Calculated properties

formula, case, theory, remark, result
bare Ru(0001), "reaction MoCl5 → MoCl4* + Cl* (dissociative adsorption), 1.01 nm² cell", rev-vdW-DF2//r²SCAN+rVV10, not checked against measurements; its electronic state is in doubt; other bonds change too, reaction energy relative to the separated reactants -5.79 eV
reaction Ti(CH3CH(CH2)CH3)F3* + H* → TiF3* + CH3CH(CH3)CH3* on Al-terminated γ-TiAl(110), -, r²SCAN+rVV10//rev-vdW-DF2, this method puts whole depositions too far uphill; the energy of spin polarization is rev-vdW-DF2's; the slab's lower magnetic state isn't used, ΔE_rxn (species adsorbed separately) 0.63 eV
clean Si(001)-(2×1) apart from the reaction site, "reaction Br* + H* → HBr(g) (recombinative desorption) at facing atoms of two dimer rows (Si-Br and Si-H), surface cell area 2.36 nm²", rev-vdW-DF2//r²SCAN+rVV10, "not checked against measurements; a state with two lone dangling bonds may have a lower, spin-polarized form", reaction energy ΔEr to the isolated products 2.35 eV
reaction Ta((CH3)3CN)(N(CH3)2)3(NH)* → Ta((CH3)3CN)(HN(CH3)2)(N(CH3)2)2N* on N-terminated ε-TaN(10-11), -, optB88-vdW//rev-vdW-DF2, this method puts whole depositions too far uphill, ΔE_rxn (species adsorbed separately) 0.05 eV